SiO2/Si0.75Ge0.25(001) stack with the Si0.75Ge0.25 coherently strained to silicon, Si atom (bonded to 4 Si at 2.34 to 2.62 Å; 2.1 Å from the defect's centre; 3.4 Å into the Si0.75Ge0.25 from the interface) at a Ge vacancy (charge -1; spin moment 1 μB; 2.1 Å into the Si0.75Ge0.25 from the interface) in a stack; PBEsol ΔSCF on HSE06 geometries (remark: atoms' shifts narrowly missed their lab check; one small model of the interface; the alloy is an ordered stand-in; the frozen core made Si's shifts 12% too large in test molecules); Si 2p binding-energy shift excluding final-state screening, vs. the same atom with no defect: -0.70 eV; ΔEB^final(Si 2p), screening term only, vs. the same atom without the defect: -0.07 eV
4H-SiC (space group P63mc), interstitial N, 4H polytype, charge -1, no free-carrier scattering, 1e20 defects/cm³, averaged over directions; HSE06 (partly with r²SCAN force constants) + T-matrix and Boltzmann transport (remark: the same calculation in r2SCAN missed its lab check on dopants that give free carriers; the defect's scattering is probably a little low; from a small supercell, whose images affect the defect strongly); kL (T = 300 K, boundary scattering length 20 nm): 25.9 W m⁻¹ K⁻¹; kL (T = 300 K, boundary scattering length 100 nm): 55.5 W m⁻¹ K⁻¹; kL (T = 300 K, boundary scattering length 1000 nm): 92.8 W m⁻¹ K⁻¹